Relaxed structures from a DFT study of a Si vacancy near the interface of HfO2/SiO2 on Si(110)

They can include metastable forms and reference structures, such as a clean host or a free molecule. Learned potentials proposed many of the starting structures, and made any amorphous part.

A periodic cell (H4Hf34O130Si121, charge -2), relaxed in r2SCAN:
289
Lattice="10.8885 0 0 0 11.549 0 -0.6497 0.8591 35.8661" pbc="T T T"
Si 6.678 7.916 0.226
Si 6.684 3.88 0.309
Si 7.923 5.892 0.258
Si 7.927 9.971 0.259
Si 2.558 2.039 0.415
Si 2.095 5.928 0.436
Si 2.299 9.67 0.389
Si 6.489 0.28 0.45
Si 8.057 1.989 0.486
Si 1.092 3.833 0.533
Si 1.202 0.158 0.571
Si 0.366 7.763 1.101
Si 9.531 9.632 2.016
Si 3.876 5.935 2.085
Si 9.488 6.023 2.064
Si 5.268 7.877 2.143
Si 5.292 4.018 2.218
Si 3.844 9.761 2.196
Si 5.178 0.133 2.333
Si 3.92 2.104 2.317
Si 10.721 0.09 2.423
Si 9.408 2.018 2.384
Si 10.634 3.978 2.397
Si 1.162 7.824 3.819
Si 8.101 5.966 4.016
Si 8.114 9.691 3.993
Si 6.696 4.049 4.12
Si 2.584 5.96 4.098
Si 6.66 7.832 4.07
Si 6.7 11.621 4.125
Si 1.252 0.102 4.247
Si 2.53 2.088 4.206
Si 7.963 2.055 4.205
Si 1.212 4.037 4.227
Si 2.555 9.691 4.164
Si -0.082 7.836 5.899
Si 3.941 5.918 6.044
Si 9.385 5.956 6.01
Si 5.317 7.832 6.021
Si 9.39 9.729 6.007
Si 5.324 11.663 6.046
Si 3.98 2.072 6.062
Si 9.378 2.077 6.113
Si 5.327 4.016 6.051
Si 10.732 4.02 6.143
Si 3.955 9.749 6.065
Si 10.727 11.681 6.096
Si 8.026 5.94 7.944
Si 1.232 7.85 7.908
Si 2.607 2.079 7.992
Si 8.021 2.079 8.049
Si 6.666 4.007 7.992
Si 2.602 5.922 8.008
Si 6.634 7.838 7.966
Si 8.013 9.75 7.957
Si 2.603 9.764 8.002
Si 1.246 11.691 7.966
Si 6.659 11.694 7.982
Si 1.233 4.001 8.064
Si 9.435 5.953 9.831
Si -0.162 11.685 9.821
Si 5.329 3.992 9.944
Si 5.27 7.844 9.903
Si -0.106 7.872 9.864
Si 9.376 9.768 9.893
Si 5.29 11.704 9.904
Si 3.913 2.095 9.958
Si 9.426 2.078 9.966
Si -0.134 4.027 10.012
Si 3.927 5.895 9.985
Si 3.921 9.781 9.981
Si 8.111 5.959 11.738
Si 6.715 7.839 11.748
Si 1.138 11.7 11.72
Si 2.398 2.134 11.813
Si 6.862 3.987 11.767
Si 1.248 7.836 11.821
Si 6.683 11.73 11.79
Si 8.124 2.021 11.941
Si 2.537 9.807 11.935
Si 8.054 9.784 11.872
Si 2.563 5.911 11.955
Si 1.048 4.034 12.088
Si 5.392 4.064 13.512
Si 5.179 0.393 13.559
Si 3.854 2.302 13.577
Si -0.07 7.769 13.747
Si 5.4 7.972 13.66
Si 4.107 9.888 13.72
Si -0.123 11.688 13.673
Si 4.08 5.969 13.778
Si 9.297 5.97 13.755
Si 9.487 9.669 13.798
Si 9.226 1.871 14.087
Si 10.455 3.966 14.126
O 1.229 11.834 14.675
H 5.927 0.639 14.796
H 8.301 6.188 14.846
O 6.351 8.318 14.969
O 3.306 2.735 15.121
O 5.646 3.922 15.197
O 0.815 7.804 15.183
O 3.512 5.439 15.28
O 8.748 9.341 15.259
O 8.262 1.456 15.408
O 3.87 9.705 15.367
O 0.228 4.214 15.665
Si 4.116 3.996 15.827
Si 7.277 9.221 15.924
O 6.847 10.777 16.153
Si 1.242 11.527 16.245
O 0.408 10.15 16.421
Si 7.623 0.581 16.634
Si 0.907 8.616 16.566
Si 3.441 9.9 16.885
O 2.687 11.338 16.937
O 0.51 1.151 17.025
Si -0.155 4.49 17.196
O 2.41 8.67 17.181
O 4.047 3.899 17.43
O 9.381 5.381 17.374
O 7.201 8.485 17.357
O 6.547 1.426 17.542
O -0.047 8.012 17.703
O 8.79 11.655 17.669
O 1.031 5.242 18.016
O 10.396 3.16 18.054
O 4.514 9.914 18.107
Si 0.473 1.93 18.412
Si 8.631 5.765 18.73
O 7.039 5.894 18.674
O 1.927 2.334 19.027
Si 6.513 1.817 19.123
O 8.973 7.343 19.183
Hf 6.846 7.955 19.186
Hf 3.65 3.721 19.346
Si 10.478 8.008 19.255
O 7.301 3.185 19.371
Hf 9.12 11.143 19.521
Si 1.229 5.532 19.619
O -0.106 1.02 19.664
O 4.767 7.926 19.698
Si 4.213 9.502 19.666
O 5.004 2.071 19.768
O 2.817 5.571 19.843
O 7.703 9.637 19.904
O 7.259 0.632 19.996
O 0.565 6.972 20.018
O 10.374 9.448 19.994
O 8.988 5.007 20.119
O 2.718 9.816 20.146
O 0.562 4.359 20.513
O 5.01 4.806 20.518
Hf 6.983 4.574 20.753
O 5.213 10.165 20.752
O 6.693 6.742 21.045
Hf 1.595 1.505 21.104
O 2.993 2.981 21.156
Hf 4.484 6.663 21.451
Hf 6.894 10.792 21.627
O 9.024 11.313 21.564
O 3.159 12.055 21.803
Hf 4.576 2.129 22.014
Hf 10.084 4.687 21.955
O 3.071 7.985 22.04
O 0.709 11.224 22.027
O 6.374 3.087 22.095
O 9.531 7.476 22.134
Hf 2.477 10.022 22.159
Hf 9.976 9.466 22.274
O 8.06 5.049 22.56
O 7.768 9.239 22.626
O 9.442 2.905 22.724
O 5.64 12.028 22.667
O 3.392 5.598 22.828
Hf 7.718 7.15 22.847
O 1.015 2.183 22.874
O 0.512 5.576 23.02
O 0.935 8.81 22.98
O 5.59 7.436 23.136
Hf 10.132 0.907 23.282
Hf 1.77 7.009 23.49
O 3.747 2.909 23.76
Hf 7.566 2.944 23.791
O 3.769 10.052 23.784
O 8.224 1.016 23.924
O 9.773 10.523 23.937
O 5.959 4.714 24.49
Hf 3.997 4.862 24.573
Hf 4.937 11.714 24.632
Hf 4.87 8.527 24.666
O 6.267 10.165 24.686
O 6.042 1.895 24.843
Hf 1.89 2.322 24.808
O 8.316 6.739 24.787
O 3.323 7.159 24.856
O 0.171 1.194 25.066
O 3.102 0.809 25.32
O 2.063 4.307 25.306
O 0.668 6.826 25.404
Hf 8.25 10.58 25.48
O 7.943 3.556 25.682
O 5.847 7.128 26.046
O 9.642 9.22 26.031
Hf 7.131 5.482 26.067
Hf 9.775 7.345 26.167
O 8.876 12.08 26.524
O 4.478 9.278 26.635
O 3.879 5.45 26.683
O 5.217 11.848 26.689
Hf 6.427 2.368 26.794
Hf 1.725 5.68 26.858
O 1.577 2.111 26.976
Hf -0.116 12.15 27.126
O 4.389 2.612 27.236
O 7.332 9.928 27.158
O 8.551 6.175 27.379
O 1.724 10.901 27.431
Hf 3.225 0.862 27.513
O 6.235 4.3 27.46
Hf 4.421 7.384 27.505
O 2.404 7.563 27.622
O 0.12 4.737 27.663
O -0.187 7.494 28.041
Hf 5.666 10.265 27.988
Hf 1.089 9.084 28.294
O 6.812 1.617 28.545
O -0.468 1.852 28.542
Hf 4.399 4.233 28.47
O 2.45 4.571 28.522
O 10.37 10.514 28.513
Hf 1.007 3.107 28.866
O 5.271 8.561 28.993
Hf 9.739 5.779 29.086
O 4.892 6.117 29.069
O 4.276 11.506 29.102
O 2.602 1.872 29.375
O 8.221 4.708 29.797
O 8.076 11.356 29.764
Si 9.552 10.723 29.915
Si 7.307 1.204 30.02
O 1.716 8.935 30.074
O 0.202 4.519 30.222
O 4.72 3.342 30.311
O 9.29 9.27 30.471
O 8.317 2.279 30.641
Hf 4.092 1.194 30.742
O 9.643 6.839 30.744
Hf 5.316 7.28 30.71
O -0.369 11.6 30.861
O 6.026 0.958 30.967
Si 8.152 3.811 31.137
O 7.168 7.722 31.085
Si 8.739 8.035 31.341
O 3.921 8.421 31.445
Si 2.32 8.517 31.544
O 0.442 2.454 31.583
Si 5.178 4.069 31.744
O 4.808 5.617 31.739
Si 0.047 4.036 31.796
O 6.77 3.941 31.951
O 1.721 7.095 32.015
Si -0.17 1.02 32.132
O 9.371 4.149 32.164
O 3.349 11.747 32.256
O 1.833 9.615 32.591
O 4.376 3.024 32.733
O 1.05 4.776 32.813
O 9.315 1.196 32.893
O 8.901 8.481 32.885
O 0.929 11.977 33.122
Si 2.238 11.04 33.236
Si 1.146 6.347 33.334
O -0.371 6.711 33.657
Si 9.371 7.689 34.221
Si 4.313 2.951 34.396
Si 8.935 1.133 34.472
O 1.998 6.728 34.665
O 8.158 6.743 34.716
O 8.101 11.314 34.741
O 2.766 2.951 34.842
O 2.547 10.754 34.794
O 5.015 1.586 34.908
O 8.129 2.483 34.881
O 5.068 4.31 34.865
H 5.117 8.746 34.903
O -0.56 1.157 35.237
H -0.496 4.578 35.241
O 9.887 8.666 35.387

A periodic cell (H4Hf34O130Si121, charge -2), relaxed in r2SCAN:
289
Lattice="10.8885 0 0 0 11.549 0 -0.6497 0.8591 35.8661" pbc="T T T"
Si 6.684 7.924 0.227
Si 6.692 3.89 0.303
Si 7.933 5.904 0.256
Si 7.933 9.979 0.264
Si 2.564 2.05 0.416
Si 2.114 5.932 0.426
Si 2.291 9.684 0.401
Si 6.494 0.287 0.451
Si 8.061 1.997 0.485
Si 1.098 3.843 0.535
Si 1.199 0.174 0.573
Si 0.41 7.796 1.077
Si 9.539 9.64 2.018
Si 3.886 5.937 2.082
Si 9.499 6.039 2.061
Si 5.274 7.881 2.143
Si 5.304 4.023 2.215
Si 3.849 9.764 2.199
Si 5.181 0.138 2.331
Si 3.928 2.112 2.317
Si 10.721 0.102 2.425
Si 9.411 2.031 2.383
Si 10.636 3.991 2.397
Si 1.172 7.835 3.813
Si 8.108 5.974 4.011
Si 8.118 9.7 3.992
Si 6.703 4.058 4.12
Si 2.59 5.968 4.094
Si 6.666 7.84 4.069
Si 6.704 11.628 4.125
Si 1.258 0.112 4.245
Si 2.536 2.098 4.205
Si 7.966 2.063 4.203
Si 1.216 4.046 4.224
Si 2.562 9.701 4.167
Si -0.077 7.844 5.893
Si 5.332 4.024 6.05
Si 3.946 5.926 6.041
Si 9.39 5.964 6.005
Si 5.322 7.84 6.02
Si 9.396 9.737 6.004
Si 5.33 11.673 6.047
Si 3.985 2.081 6.061
Si 9.383 2.084 6.111
Si 10.736 4.028 6.141
Si 3.962 9.758 6.067
Si 10.732 11.688 6.095
Si 8.032 5.947 7.941
Si 1.237 7.857 7.904
Si 2.611 2.086 7.991
Si 8.027 2.087 8.048
Si 6.672 4.014 7.99
Si 2.606 5.929 8.005
Si 6.639 7.846 7.964
Si 2.608 9.771 8.001
Si 8.018 9.757 7.955
Si 1.251 11.699 7.964
Si 6.665 11.702 7.982
Si 1.237 4.009 8.062
Si 9.44 5.96 9.829
Si -0.157 11.692 9.819
Si 5.334 3.998 9.943
Si 5.276 7.85 9.901
Si -0.101 7.879 9.861
Si 9.381 9.774 9.891
Si 5.295 11.711 9.903
Si 3.919 2.101 9.957
Si 9.431 2.085 9.965
Si -0.129 4.034 10.011
Si 3.932 5.901 9.983
Si 3.926 9.787 9.98
Si 8.117 5.965 11.736
Si 6.72 7.845 11.746
Si 1.143 11.705 11.719
Si 2.403 2.139 11.812
Si 6.867 3.993 11.767
Si 1.253 7.842 11.818
Si 6.688 11.736 11.79
Si 8.128 2.027 11.94
Si 2.542 9.813 11.934
Si 8.059 9.79 11.871
Si 2.568 5.917 11.953
Si 1.053 4.039 12.086
Si 5.397 4.069 13.511
Si 5.183 0.398 13.559
Si 3.859 2.307 13.576
Si -0.065 7.773 13.744
Si 5.405 7.977 13.658
Si 4.111 9.892 13.719
Si -0.117 11.692 13.671
Si 4.085 5.974 13.777
Si 9.302 5.975 13.753
Si 9.491 9.673 13.796
Si 9.232 1.875 14.086
Si 10.46 3.97 14.124
O 1.234 11.837 14.674
H 5.931 0.643 14.797
H 8.306 6.192 14.844
O 6.356 8.322 14.967
O 3.311 2.74 15.12
O 5.651 3.927 15.196
O 0.82 7.81 15.181
O 3.517 5.444 15.28
O 8.753 9.345 15.257
O 8.268 1.46 15.407
O 3.874 9.707 15.365
O 0.233 4.217 15.665
Si 4.121 4.001 15.827
Si 7.282 9.225 15.923
O 6.852 10.781 16.152
Si 1.247 11.53 16.244
O 0.413 10.154 16.421
Si 7.628 0.585 16.632
Si 0.912 8.62 16.564
Si 3.446 9.903 16.884
O 2.693 11.341 16.936
O 0.517 1.155 17.024
Si -0.15 4.492 17.195
O 2.414 8.673 17.181
O 4.053 3.903 17.43
O 9.387 5.384 17.373
O 7.207 8.488 17.356
O 6.552 1.429 17.542
O -0.043 8.014 17.7
O 8.795 11.658 17.669
O 1.036 5.244 18.015
O 10.401 3.163 18.054
O 4.519 9.916 18.106
Si 0.478 1.933 18.412
Si 8.636 5.768 18.729
O 7.044 5.897 18.673
O 1.932 2.337 19.027
Si 6.519 1.82 19.122
O 8.978 7.345 19.182
Hf 6.852 7.958 19.184
Hf 3.656 3.724 19.345
Si 10.483 8.011 19.252
O 7.307 3.187 19.371
Hf 9.125 11.145 19.52
Si 1.234 5.534 19.618
O -0.1 1.022 19.663
O 4.773 7.928 19.697
Si 4.218 9.504 19.666
O 5.009 2.073 19.767
O 2.822 5.573 19.843
O 7.709 9.639 19.902
O 7.264 0.635 19.995
O 0.57 6.976 20.016
O 10.38 9.45 19.992
O 8.993 5.009 20.119
O 2.724 9.818 20.146
O 0.567 4.363 20.512
O 5.015 4.808 20.517
Hf 6.989 4.576 20.752
O 5.219 10.166 20.751
O 6.698 6.745 21.044
Hf 1.6 1.506 21.104
O 2.999 2.983 21.156
Hf 4.489 6.665 21.45
Hf 6.9 10.795 21.627
O 9.03 11.315 21.563
O 3.165 12.056 21.802
Hf 4.581 2.13 22.015
Hf 10.089 4.691 21.955
O 3.076 7.987 22.039
O 0.714 11.226 22.026
O 6.379 3.088 22.094
O 9.537 7.477 22.134
Hf 2.483 10.024 22.159
Hf 9.982 9.467 22.273
O 8.065 5.051 22.56
O 7.774 9.241 22.624
O 9.448 2.909 22.724
O 5.645 12.029 22.666
O 3.398 5.6 22.828
Hf 7.723 7.152 22.846
O 1.021 2.183 22.874
O 0.518 5.577 23.02
O 0.941 8.812 22.979
O 5.596 7.439 23.136
Hf 10.137 0.909 23.281
Hf 1.776 7.011 23.49
O 3.752 2.91 23.76
Hf 7.572 2.946 23.79
O 3.775 10.052 23.784
O 8.229 1.019 23.922
O 9.779 10.524 23.936
O 5.964 4.715 24.488
Hf 4.002 4.863 24.573
Hf 4.944 11.715 24.632
Hf 4.875 8.528 24.668
O 6.274 10.166 24.685
O 6.047 1.897 24.842
Hf 1.896 2.322 24.809
O 8.32 6.74 24.785
O 3.328 7.16 24.855
O 0.176 1.195 25.065
O 3.108 0.808 25.32
O 2.069 4.307 25.306
O 0.674 6.827 25.403
Hf 8.256 10.579 25.478
O 7.948 3.557 25.681
O 5.852 7.128 26.046
O 9.649 9.22 26.029
Hf 7.136 5.482 26.066
Hf 9.781 7.345 26.165
O 8.88 12.08 26.522
O 4.486 9.279 26.638
O 3.884 5.451 26.683
O 5.225 11.848 26.69
Hf 6.431 2.369 26.793
Hf 1.73 5.681 26.858
O 1.582 2.11 26.976
Hf -0.111 12.15 27.124
O 4.393 2.612 27.235
O 7.338 9.924 27.155
O 8.557 6.175 27.377
O 1.729 10.901 27.43
Hf 3.231 0.86 27.514
O 6.238 4.301 27.457
Hf 4.428 7.384 27.507
O 2.411 7.564 27.623
O 0.125 4.736 27.661
O -0.18 7.492 28.039
Hf 5.676 10.264 27.991
Hf 1.093 9.084 28.292
O 6.812 1.625 28.547
O -0.464 1.85 28.541
Hf 4.404 4.232 28.47
O 2.455 4.57 28.521
O -0.516 10.515 28.509
Hf 1.013 3.105 28.863
O 5.283 8.56 28.995
Hf 9.744 5.776 29.082
O 4.898 6.116 29.07
O 4.281 11.505 29.104
O 2.606 1.867 29.377
O 8.226 4.705 29.793
O 8.071 11.355 29.755
Si 9.546 10.719 29.907
Si 7.306 1.205 30.021
O 1.718 8.936 30.073
O 0.206 4.514 30.219
O 4.722 3.339 30.311
O 9.277 9.262 30.45
O 8.32 2.276 30.642
Hf 4.092 1.19 30.746
O 9.651 6.835 30.741
Hf 5.321 7.277 30.712
O -0.379 11.591 30.861
O 6.027 0.957 30.969
Si 8.155 3.809 31.134
O 7.173 7.71 31.098
Si 8.745 8.031 31.337
O 3.923 8.418 31.442
Si 2.322 8.513 31.541
O 0.441 2.448 31.579
Si 5.18 4.066 31.743
O 4.808 5.614 31.738
Si 0.05 4.031 31.792
O 6.773 3.941 31.947
O 1.723 7.09 32.007
Si -0.174 1.014 32.128
O 9.374 4.147 32.162
O 3.348 11.743 32.263
O 1.835 9.608 32.591
O 4.379 3.023 32.734
O 1.055 4.769 32.808
O 9.314 1.197 32.892
O 8.928 8.487 32.874
O 0.924 11.97 33.119
Si 2.232 11.033 33.239
Si 1.155 6.34 33.328
O -0.36 6.705 33.663
Si 9.39 7.699 34.216
Si 4.316 2.955 34.396
Si 8.937 1.14 34.471
O 2.017 6.715 34.654
O 8.168 6.765 34.715
O 8.109 11.319 34.746
O 2.768 2.956 34.842
O 2.529 10.743 34.8
O 5.017 1.59 34.91
O 8.129 2.489 34.877
O 5.071 4.314 34.863
H 5.124 8.756 34.903
O -0.556 1.173 35.233
H -0.487 4.587 35.241
O 9.915 8.684 35.372

A periodic cell (H4Hf34O130Si121, charge -1, net moment 1 μB), relaxed in r2SCAN:
289
Lattice="10.8885 0 0 0 11.549 0 -0.6497 0.8591 35.8661" pbc="T T T"
Si 8.115 6.146 0.227
Si 6.899 4.047 0.278
Si 6.767 8.114 0.282
Si 8.002 10.134 0.401
Si 2.65 2.277 0.51
Si 1.205 4.144 0.524
Si 6.61 0.481 0.576
Si 8.252 2.138 0.576
Si 1.468 0.251 0.685
Si 4.038 6.141 1.987
Si 0.129 8.21 2.008
Si 5.272 8.179 2.14
Si 3.739 10.071 2.074
Si 5.468 4.236 2.205
Si 9.525 6.248 2.168
Si 9.471 10.025 2.276
Si 5.223 0.327 2.409
Si 4.043 2.351 2.379
Si 10.791 4.27 2.429
Si -0.028 0.381 2.454
Si 9.533 2.307 2.482
Si 2.692 6.161 4.041
Si 8.132 6.218 4.112
Si 1.311 8.092 4.082
Si 6.666 8.075 4.087
Si 6.728 0.349 4.221
Si 6.778 4.278 4.168
Si 2.698 9.986 4.184
Si 8.085 9.962 4.191
Si 1.339 0.351 4.314
Si 2.635 2.327 4.259
Si 8.059 2.299 4.284
Si 1.31 4.269 4.286
Si 4 6.145 6.048
Si 5.375 0.351 6.138
Si 4.038 2.301 6.138
Si 5.386 4.242 6.089
Si 9.446 6.158 6.082
Si -0.042 8.05 6.052
Si 5.372 8.053 6.062
Si 4.021 9.972 6.125
Si 9.448 9.958 6.124
Si -0.089 0.353 6.155
Si 9.45 2.292 6.189
Si -0.081 4.233 6.194
Si 1.308 0.334 8.025
Si 6.719 4.202 8.038
Si 2.663 6.107 8.031
Si 8.08 6.13 8.005
Si 1.307 8.043 8.005
Si 6.69 8.028 8.005
Si 6.718 0.343 8.062
Si 2.662 2.274 8.055
Si 8.079 2.276 8.111
Si 1.292 4.193 8.119
Si 8.063 9.944 8.05
Si 2.669 9.961 8.061
Si -0.112 0.302 9.871
Si 9.489 6.119 9.887
Si -0.056 8.039 9.933
Si 5.324 8.007 9.934
Si 5.346 0.323 9.978
Si 9.478 2.245 10.022
Si 3.969 2.258 10.013
Si 5.385 4.152 9.99
Si 3.988 6.055 10.013
Si 3.982 9.947 10.035
Si 9.428 9.934 9.971
Si -0.085 4.194 10.056
Si 1.19 0.286 11.765
Si 2.438 2.274 11.845
Si 6.915 4.125 11.815
Si 8.158 6.096 11.786
Si 6.764 7.975 11.773
Si 6.737 0.322 11.867
Si 1.314 7.975 11.86
Si 8.1 9.918 11.94
Si 8.178 2.158 11.994
Si 2.613 6.043 11.978
Si 2.597 9.95 11.982
Si 1.095 4.171 12.121
Si 5.22 0.526 13.628
Si 3.892 2.427 13.602
Si 5.433 4.186 13.551
Si 5.434 8.076 13.671
Si -0.069 11.77 13.717
Si 4.115 6.085 13.809
Si 9.349 6.067 13.795
Si -0.008 7.851 13.769
Si 9.544 9.748 13.847
Si 4.166 10.007 13.769
Si 9.281 1.956 14.131
Si 10.502 4.053 14.153
O 1.291 11.865 14.71
H 5.92 0.827 14.882
H 8.364 6.3 14.891
O 6.412 8.354 14.968
O 3.329 2.858 15.134
O 5.675 4.036 15.232
O 0.897 7.843 15.184
O 3.547 5.557 15.31
O 8.811 9.376 15.296
O 8.303 1.52 15.43
O 3.922 9.783 15.403
O 0.3 4.264 15.677
Si 4.14 4.107 15.857
Si 7.325 9.258 15.932
O 6.88 10.815 16.096
Si 1.276 11.54 16.279
O 0.453 10.156 16.44
Si 7.644 0.609 16.624
Si 0.968 8.627 16.584
Si 3.485 9.94 16.924
O 0.5 1.151 17.031
O 2.711 11.367 16.996
Si -0.106 4.502 17.209
O 2.469 8.691 17.197
O 9.426 5.387 17.366
O 7.229 8.526 17.361
O 6.544 1.415 17.533
O 4.057 3.97 17.454
O 0.006 7.99 17.694
O 8.794 11.656 17.663
O 10.416 3.169 18.048
O 1.085 5.232 18.037
O 4.562 9.932 18.139
Si 0.465 1.923 18.422
O 7.056 5.877 18.627
Si 8.646 5.745 18.713
O 1.929 2.302 19.028
Si 6.508 1.777 19.12
O 8.992 7.321 19.161
Hf 6.852 7.923 19.167
Si 10.497 7.981 19.238
O 7.314 3.134 19.366
Hf 3.645 3.681 19.354
Hf 9.111 11.109 19.509
Si 1.249 5.517 19.644
O -0.12 1.007 19.665
O 4.993 2.031 19.749
O 4.773 7.878 19.666
Si 4.231 9.457 19.676
O 2.833 5.551 19.899
O 7.711 9.596 19.912
O 7.243 0.582 19.99
O 0.579 6.957 20.023
O 10.383 9.422 19.972
O 8.986 4.975 20.099
O 2.729 9.763 20.135
O 0.566 4.33 20.5
O 5.018 4.746 20.504
Hf 6.988 4.52 20.739
O 5.222 10.082 20.789
O 6.691 6.691 21.009
Hf 1.598 1.444 21.096
O 2.99 2.927 21.164
Hf 4.465 6.595 21.417
Hf 6.904 10.741 21.637
O 9.035 11.263 21.55
O 3.16 11.989 21.783
Hf 10.073 4.622 21.937
Hf 4.569 2.056 22.012
O 3.062 7.915 22.015
O 0.712 11.157 22.006
O 6.37 3.012 22.064
O 9.531 7.412 22.101
Hf 2.48 9.955 22.147
Hf 9.99 9.393 22.235
O 8.053 4.989 22.54
O 7.789 9.184 22.624
O 9.431 2.833 22.701
O 5.626 11.956 22.663
O 3.384 5.525 22.816
Hf 7.706 7.099 22.802
O 1.007 2.099 22.872
O 0.501 5.506 22.996
O 0.934 8.74 22.96
O 5.583 7.365 23.105
Hf 10.116 0.832 23.24
Hf 1.766 6.934 23.46
O 3.723 2.807 23.761
Hf 7.55 2.847 23.757
O 3.769 9.968 23.769
O 8.196 0.919 23.866
O 9.784 10.438 23.91
O 5.931 4.608 24.426
Hf 3.966 4.76 24.555
Hf 4.852 8.433 24.644
O 6.275 10.061 24.639
Hf 4.962 11.61 24.627
O 8.271 6.694 24.746
O 6.011 1.815 24.815
Hf 1.888 2.196 24.805
O 3.299 7.088 24.839
O 0.134 1.095 25.045
O 3.119 0.664 25.32
O 2.026 4.177 25.29
O 0.647 6.7 25.361
Hf 8.267 10.418 25.406
O 7.918 3.447 25.656
Hf 7.089 5.373 25.997
O 5.799 6.993 25.999
O 9.779 9.14 26.022
Hf 9.758 7.244 26.095
O 8.782 11.93 26.492
O 4.502 9.174 26.634
O 3.814 5.334 26.657
O 5.313 11.723 26.707
Hf 6.401 2.264 26.764
Hf 1.677 5.559 26.839
O 1.568 1.926 26.951
O 7.366 9.606 27.022
Hf -0.169 11.989 27.06
O 4.326 2.45 27.208
O 8.529 6.031 27.299
O 6.141 4.207 27.36
O 1.643 10.751 27.377
Hf 3.224 0.661 27.482
Hf 4.4 7.258 27.466
O 0.095 4.516 27.581
O 2.386 7.463 27.589
O -0.167 7.247 27.944
Hf 5.796 10.087 27.974
Hf 0.993 8.932 28.173
O 10.365 1.676 28.484
Hf 4.353 4.053 28.453
O 2.412 4.388 28.484
O 10.24 10.366 28.454
O 6.635 1.759 28.635
Hf 0.989 2.895 28.786
Hf 9.701 5.524 28.944
O 5.38 8.375 28.944
O 4.833 5.952 29.02
O 4.235 11.266 29.085
O 2.524 1.595 29.36
O 7.711 11.184 29.438
O 8.222 4.404 29.666
Si 9.199 10.505 29.699
Si 7.1 1.066 29.995
O 1.585 8.805 29.974
O 0.155 4.275 30.136
O 8.79 9.026 30.094
O 4.535 3.121 30.331
O 9.624 6.669 30.549
Hf 3.922 0.857 30.743
O 8.209 1.988 30.699
Hf 5.265 7.074 30.652
O 9.939 11.362 30.836
O 5.868 0.756 30.99
Si 8.088 3.578 31.043
Si 8.65 7.801 31.131
O 7.112 7.323 31.186
Si 2.256 8.231 31.346
O 3.854 8.274 31.265
O 0.313 2.151 31.452
Si -0.03 3.75 31.677
Si 5.083 3.903 31.691
O 4.693 5.448 31.676
O 1.761 6.722 31.676
O 6.692 3.809 31.802
Si -0.419 0.773 32.011
O 9.307 3.942 32.067
O 3.141 11.398 32.32
O 1.728 9.144 32.544
O 9.066 8.387 32.575
O 1.003 4.464 32.688
O 4.388 2.993 32.848
O 0.66 11.508 32.839
O 9.309 1.204 33.027
Si 1.261 6.043 33.065
Si 1.942 10.616 33.169
O -0.179 6.61 33.503
Si 9.67 7.763 33.927
O 2.306 6.334 34.288
Si 4.427 3.088 34.483
Si 9.211 1.127 34.636
O -0.444 8.938 34.72
O 8.486 7.099 34.792
O 1.859 10.229 34.789
O 5.253 4.442 34.874
H 5.281 9.006 34.904
O 5.128 1.736 35.04
O 2.898 3.168 34.978
O 8.312 11.366 34.964
O 8.534 2.513 35.145
O -0.185 0.974 35.23
H -0.41 4.795 35.273
Si 0.909 9.105 35.65
Si 1.9 6.883 35.859
